Calculated properties

LAK on r2SCAN geometries predicts that an O atom (bonded to 4 Zn; to 1 Ga and 3 Zn without the defect; 2.44 Å from the defect) at an O vacancy (charge +2; the missing O was bonded to 1 Ga and 2 Zn; nearest metals Zn at 1.8 Å, Ga at 2.4 Å, Zn at 2.5 Å, Zn at 2.7 Å and Ga at 2.8 Å) in non-crystalline In–Ga–Zn oxide with [In]:[Ga]:[Zn] = 1:3:6 (remark: such values missed their lab check; a learned potential made the glass; includes a lasting rearrangement of the glass) has an oxygen-17 quadrupolar coupling C_Q of 2.83 MHz. HSE06 on r2SCAN geometries predicts that an O atom (bonded to 1 In and 3 Ga at 1.88 to 2.39 Å) in non-crystalline In–Ga–Zn oxide with [In]:[Ga]:[Zn] = 1:3:2 (defect-free, quenched sample 8) (remark: such values missed their lab check; a learned potential made the glass) has an oxygen-17 quadrupolar coupling C_Q of 3.17 MHz. r²SCAN predicts that an O atom (bonded to 1 Ga and 2 Zn; 3.75 Å from the defect) at an O vacancy (charge +2; the missing O was bonded to 1 In and 1 Ga; nearest metals In at 2.3 Å, Zn at 2.9 Å, Ga at 3.1 Å, In at 3.2 Å and In at 3.3 Å) in amorphous InGaZnO4 (cooled at 3 K/ps) (remark: such values missed their lab check; a learned potential made the glass; includes a lasting rearrangement of the glass) has an oxygen-17 quadrupolar coupling C_Q of 5.71 MHz and a η_Q of 0.27. r²SCAN predicts that an O atom (bonded to 3 In and 1 Ga at 1.84 to 2.65 Å) in amorphous In-Ga-O with In:Ga = 2:1 (defect-free, quenched sample 5) (remark: such values missed their lab check; a learned potential made the glass) has an oxygen-17 quadrupolar coupling C_Q of -3.46 MHz and a η_Q of 0.67. r²SCAN predicts that an O atom (bonded to 3 Ga; 2.98 Å from the defect) at interstitial H (charge -1; as a hydroxyl; nearest metals Ga at 2.4 Å, Ga at 2.7 Å, In at 2.7 Å, Ga at 2.8 Å and In at 3.2 Å) in amorphous In-Ga oxide (In:Ga = 1:5) (remark: such values missed their lab check; a learned potential made the glass; it may ionize in a larger cell; metals trap two of the electrons, and in HSE06 such forms are almost never as stable as charge +1) has an oxygen-17 quadrupolar coupling C_Q of 4.27 MHz and a η_Q of 0.66. r²SCAN predicts that an O atom (bonded to 3 Ga; 3.59 Å from the defect) at interstitial H (charge +1; as a hydroxyl; nearest metals Ga at 2.4 Å, Zn at 2.5 Å, Ga at 3.1 Å, Ga at 3.2 Å and Ga at 3.3 Å) in non-crystalline In–Ga–Zn oxide with [In]:[Ga]:[Zn] = 1:4:1 (remark: such values missed their lab check; a learned potential made the glass; includes a lasting rearrangement of the glass) has an oxygen-17 quadrupolar coupling C_Q of 4.95 MHz and a η_Q of 0.29. r²SCAN predicts that an O atom (bonded to 4 Zn; 3.88 Å from the defect) at two interstitial H from a split H2 (charge 0; as one H on metal and a hydroxyl; the metals nearest to either H are Zn at 1.6 Å, Zn at 2.4 Å, Zn at 2.5 Å, In at 2.6 Å and In at 2.7 Å) in amorphous In-Zn-O with In:Zn = 1:5 (remark: such values missed their lab check; a learned potential made the glass; includes a lasting rearrangement of the glass) has an oxygen-17 quadrupolar coupling C_Q of 2.22 MHz and a η_Q of 0.47. HSE06 on r2SCAN geometries predicts that an O atom (bonded to 3 In and 1 Zn at 1.94 to 2.28 Å) in amorphous In-Ga-Zn oxide (In:Ga:Zn = 2:1:2) (defect-free, quenched sample 6) (remark: such values missed their lab check; a learned potential made the glass) has an oxygen-17 quadrupolar coupling C_Q of -2.34 MHz. HSE06 on r2SCAN geometries gives an O atom (bonded to 2 In and 2 Zn at 1.98 to 2.33 Å) in non-crystalline In–Ga–Zn oxide with [In]:[Ga]:[Zn] = 5:1:6 (defect-free, quenched sample 5) (remark: such values missed their lab check; a learned potential made the glass) an oxygen-17 quadrupolar coupling C_Q of 1.76 MHz. LAK on r2SCAN geometries gives an O atom (of a hydroxyl; neighbours Ga at 1.87 Å (which has 4 O), In at 2.18 Å (5 O); H at 0.990 Å; 0.99 Å from the defect) at interstitial H (charge +1; as a hydroxyl; nearest metals In at 2.5 Å, Ga at 2.5 Å, Zn at 2.9 Å, In at 2.9 Å and In at 3.1 Å) in non-crystalline In–Ga–Zn oxide with [In]:[Ga]:[Zn] = 5:1:3 (remark: such values missed their lab check; a learned potential made the glass; includes a lasting rearrangement of the glass) an oxygen-17 quadrupolar coupling C_Q of 4.74 MHz and a η_Q of 0.87. LAK on r2SCAN geometries gives an O atom (bonded to 1 Ga and 3 Zn; 3.38 Å from the defect) at an O vacancy (charge 0; the missing O was bonded to 1 Ga and 3 Zn; nearest metals Ga at 1.5 Å, Zn at 1.6 Å, Zn at 2.7 Å, Zn at 2.8 Å and Zn at 3.1 Å) in amorphous Ga-Zn-O with Ga:Zn = 1:5 (remark: such values missed their lab check; a learned potential made the glass; the sign means little, as η is near 1) an oxygen-17 quadrupolar coupling C_Q of 3.95 MHz. r²SCAN predicts that an O atom (bonded to 2 Ga and 1 Zn at 1.88 to 1.94 Å) in amorphous Ga-Zn-O with Ga:Zn = 1:2 (defect-free, quenched sample 4) (remark: such values missed their lab check; a learned potential made the glass) has an oxygen-17 quadrupolar coupling C_Q of 5.36 MHz and a η_Q of 0.23. r²SCAN predicts that an O atom (bonded to 1 Ga and 3 Zn; 3.22 Å from the defect) at an O vacancy (charge 0; the missing O was bonded to 1 Ga and 2 Zn; nearest metals Ga at 1.5 Å, Zn at 1.6 Å, Zn at 1.7 Å, Zn at 3.5 Å and Zn at 3.6 Å) in amorphous Ga-Zn-O with Ga:Zn = 1:1 (remark: such values missed their lab check; a learned potential made the glass) has an oxygen-17 quadrupolar coupling C_Q of 3.62 MHz and a η_Q of 0.67. HSE06 on r2SCAN geometries predicts that an O atom (bonded to 2 In and 2 Zn; 2.73 Å from the defect) at an O vacancy holding one H (charge +1; as H on metal; the missing O was bonded to 2 In and 1 Zn; nearest metals Zn at 1.8 Å, In at 2.1 Å, In at 2.6 Å, In at 3.7 Å and Zn at 3.8 Å) in amorphous In-Zn-O with In:Zn = 2:1 (remark: such values missed their lab check; a learned potential made the glass; includes a lasting rearrangement of the glass) has an oxygen-17 quadrupolar coupling C_Q of 1.64 MHz. HSE06 on r2SCAN geometries gives an O atom (bonded to 1 In and 2 Ga; to 2 In and 2 Ga without the defect; 3.15 Å from the defect) at interstitial H (charge +1; as a hydroxyl; nearest metals Ga at 2.3 Å, Ga at 2.5 Å, In at 2.7 Å, In at 2.8 Å and Ga at 3.3 Å) in amorphous In-Ga oxide (In:Ga = 1:1) (remark: such values missed their lab check; a learned potential made the glass; includes a lasting rearrangement of the glass) an oxygen-17 quadrupolar coupling C_Q of -5.29 MHz. r²SCAN gives an O atom (bonded to 2 In and 1 Ga; 3.58 Å from the defect) at an O vacancy (charge +2; the missing O was bonded to 1 In and 2 Ga; nearest metals Ga at 2.3 Å, Ga at 2.4 Å, In at 2.6 Å, Zn at 2.8 Å and Ga at 3.1 Å) in non-crystalline In–Ga–Zn oxide with [In]:[Ga]:[Zn] = 2:3:1 (remark: such values missed their lab check; a learned potential made the glass; includes a lasting rearrangement of the glass) an oxygen-17 quadrupolar coupling C_Q of 5.01 MHz and a η_Q of 0.75. LAK on r2SCAN geometries gives an O atom (neighbours Ga at 1.96 Å (which has 5 O), Ga at 1.98 Å (5 O), In at 2.23 Å (5 O), In at 2.29 Å (5 O); 3.21 Å from the defect) at interstitial H (charge -1; as H on metal; nearest metals Ga at 1.8 Å, In at 2.1 Å, In at 2.4 Å, In at 3.3 Å and Ga at 3.5 Å) in amorphous In-Ga-O with In:Ga = 1:2 (remark: such values missed their lab check; a learned potential made the glass; usually not the lowest form at this charge; includes a lasting rearrangement of the glass) an oxygen-17 quadrupolar coupling C_Q of -1.97 MHz and a η_Q of 0.37. LAK on r2SCAN geometries gives an O atom (bonded to 3 Ga and 1 Zn; 2.61 Å from the defect) at an O vacancy holding one H (charge -1; as H on metal; the missing O was bonded to 3 Ga; nearest metals Ga at 1.7 Å, Ga at 1.8 Å, Ga at 2.2 Å, Zn at 2.9 Å and Ga at 3.1 Å) in amorphous Ga-Zn-O with Ga:Zn = 2:1 (remark: such values missed their lab check; a learned potential made the glass; metals trap two of the electrons; the sign means little, as η is near 1) an oxygen-17 quadrupolar coupling C_Q of -2.00 MHz. r²SCAN gives an O atom (bonded to 1 In and 3 Zn; 3.73 Å from the defect) at interstitial H (charge -1; as a hydroxyl; nearest metals Zn at 2.3 Å, Zn at 2.7 Å, Zn at 2.7 Å, Ga at 2.8 Å and In at 2.8 Å) in amorphous In-Ga-Zn oxide (In:Ga:Zn = 1:1:4) (remark: such values missed their lab check; a learned potential made the glass; metals trap two of the electrons, and in HSE06 such forms are almost never as stable as charge +1; includes a lasting rearrangement of the glass) an oxygen-17 quadrupolar coupling C_Q of -2.92 MHz and a η_Q of 0.21. r²SCAN predicts that an O atom (bonded to 4 In; 3.85 Å from the defect) at interstitial H (charge -1; as a hydroxyl; nearest metals Zn at 2.2 Å, In at 2.4 Å, In at 2.5 Å, In at 2.7 Å and In at 3.1 Å) in amorphous In-Zn-O with In:Zn = 5:1 (remark: such values missed their lab check; a learned potential made the glass; the structure isn't a minimum in HSE06; it may ionize in a larger cell; metals trap two of the electrons, and in HSE06 such forms are almost never as stable as charge +1; includes a lasting rearrangement of the glass) has an oxygen-17 quadrupolar coupling C_Q of -2.80 MHz and a η_Q of 0.71. LAK on r2SCAN geometries predicts that an O atom (bonded to 3 In and 1 Ga; to 2 In and 1 Ga without the defect; 3.45 Å from the defect) at an O vacancy (charge +2; the missing O was bonded to 2 In, 1 Ga and 1 Zn; nearest metals In at 2.3 Å, In at 2.5 Å, Ga at 2.5 Å, Zn at 2.5 Å and In at 3.3 Å) in amorphous In-Ga-Zn oxide (In:Ga:Zn = 1:2:1) (remark: such values missed their lab check; a learned potential made the glass) has an oxygen-17 quadrupolar coupling C_Q of 2.62 MHz. HSE06 on r2SCAN geometries predicts that an O atom (bonded to 4 In at 2.09 to 2.23 Å) in In2O3 in the amorphous state (defect-free, quenched sample 7) (remark: such values missed their lab check; a learned potential made the glass) has an oxygen-17 quadrupolar coupling C_Q of -2.65 MHz. HSE06 on r2SCAN geometries gives an O atom (bonded to 2 In and 2 Zn at 1.93 to 2.19 Å) in non-crystalline In–Ga–Zn oxide with [In]:[Ga]:[Zn] = 2:1:3 (defect-free, quenched sample 7) (remark: such values missed their lab check; a learned potential made the glass; the sign means little, as η is near 1) an oxygen-17 quadrupolar coupling C_Q of 2.50 MHz. HSE06 on r2SCAN geometries predicts that an O atom (neighbours Ga at 1.85 Å (which has 4 O), Zn at 1.90 Å (4 O), Ga at 1.93 Å (3 O); 3.07 Å from the defect) at an O vacancy (charge 0; the missing O was bonded to 1 Ga and 2 Zn; nearest metals Zn at 1.6 Å, Ga at 1.6 Å, Zn at 2.1 Å, Zn at 3.3 Å and Ga at 3.3 Å) in non-crystalline In–Ga–Zn oxide with [In]:[Ga]:[Zn] = 1:1:2 (remark: such values missed their lab check; a learned potential made the glass; includes a lasting rearrangement of the glass) has an oxygen-17 quadrupolar coupling C_Q of 5.21 MHz and a η_Q of 0.28. HSE06 on r2SCAN geometries gives an O atom (bonded to 3 Ga; 3.22 Å from the defect) at an O vacancy (charge +2; the missing O was bonded to 3 Ga; nearest metals Ga at 1.9 Å, Ga at 2.2 Å, Ga at 2.3 Å, Ga at 3.0 Å and Ga at 3.5 Å) in amorphous Ga-Zn oxide (Ga:Zn = 5:1) (remark: such values missed their lab check; a learned potential made the glass) an oxygen-17 quadrupolar coupling C_Q of 6.81 MHz. LAK on r2SCAN geometries predicts that an O atom (bonded to 1 Ga and 3 Zn; 3.23 Å from the defect) at interstitial H (charge +1; as a hydroxyl; nearest metals Ga at 2.4 Å, Ga at 2.6 Å, Ga at 2.8 Å, In at 3.1 Å and Zn at 3.1 Å) in non-crystalline In–Ga–Zn oxide with [In]:[Ga]:[Zn] = 2:1:1 (remark: such values missed their lab check; a learned potential made the glass) has an oxygen-17 quadrupolar coupling C_Q of 2.43 MHz. LAK on r2SCAN geometries gives an O atom (bonded to 3 In and 1 Zn; to 4 In and 1 Zn without the defect; 3.37 Å from the defect) at an O vacancy (charge +2; the missing O was bonded to 3 In and 1 Zn; nearest metals In at 2.0 Å, Zn at 2.2 Å, In at 2.4 Å, In at 2.5 Å and In at 3.5 Å) in amorphous In-Zn-O with In:Zn = 1:1 (remark: such values missed their lab check; a learned potential made the glass) an oxygen-17 quadrupolar coupling C_Q of -2.29 MHz. HSE06 on r2SCAN geometries gives an O atom (bonded to 1 In, 1 Ga and 1 Zn; 3.74 Å from the defect) at an O vacancy with one H 2.7 Å away (charge -1; as H on metal; the missing O was bonded to 2 In and 1 Ga; the metals nearest to the vacant site are In at 1.5 Å, Ga at 1.7 Å, In at 2.9 Å, Zn at 3.2 Å and In at 3.3 Å) in amorphous In-Ga-Zn oxide (In:Ga:Zn = 3:1:1) (remark: such values missed their lab check; a learned potential made the glass; metals trap two of the electrons, and in HSE06 such forms are almost never as stable as charge +1; includes a lasting rearrangement of the glass) an oxygen-17 quadrupolar coupling C_Q of 5.48 MHz. LAK on r2SCAN geometries predicts that an O atom (bonded to 2 In and 1 Ga; 2.06 Å from the defect) at an O vacancy (charge +2; the missing O was bonded to 2 In and 2 Ga; nearest metals Ga at 2.3 Å, In at 2.3 Å, Ga at 2.4 Å, In at 2.6 Å and Ga at 3.4 Å) in amorphous In-Ga-O with In:Ga = 3:1 (remark: such values missed their lab check; a learned potential made the glass; includes a lasting rearrangement of the glass) has an oxygen-17 quadrupolar coupling C_Q of 5.95 MHz. HSE06 on r2SCAN geometries predicts that an O atom (bonded to 1 In and 3 Zn; 3.15 Å from the defect) at an O vacancy (charge 0; the missing O was bonded to 4 Zn; nearest metals Zn at 1.6 Å, Zn at 1.7 Å, Zn at 1.8 Å, Zn at 2.4 Å and Zn at 3.4 Å) in amorphous In-Zn-O with In:Zn = 1:2 (remark: such values missed their lab check; a learned potential made the glass; the sign means little, as η is near 1) has an oxygen-17 quadrupolar coupling C_Q of -1.54 MHz. LAK on r2SCAN geometries gives an O atom (neighbours Zn at 1.92 Å (which has 4 O), Zn at 1.93 Å (4 O), In at 2.06 Å (5 O), Zn at 2.32 Å (4 O); 3.52 Å from the defect) at an O vacancy (charge +2; the missing O was bonded to 2 In and 1 Zn; nearest metals In at 2.4 Å, In at 2.4 Å, Zn at 2.7 Å, Zn at 3.0 Å and Zn at 3.4 Å) in amorphous In-Zn-O with In:Zn = 1:3 (remark: such values missed their lab check; a learned potential made the glass) an oxygen-17 quadrupolar coupling C_Q of 2.18 MHz and a η_Q of 0.68. r²SCAN gives an O atom (bonded to 1 In and 2 Ga; to 2 In and 2 Ga without the defect; 3.17 Å from the defect) at interstitial H (charge -1; as H on metal; nearest metals In at 1.8 Å, Zn at 2.0 Å, In at 2.6 Å, Ga at 3.0 Å and Ga at 3.2 Å) in non-crystalline In–Ga–Zn oxide with [In]:[Ga]:[Zn] = 4:1:1 (remark: such values missed their lab check; a learned potential made the glass; usually not the lowest form at this charge) an oxygen-17 quadrupolar coupling C_Q of 4.73 MHz and a η_Q of 0.39.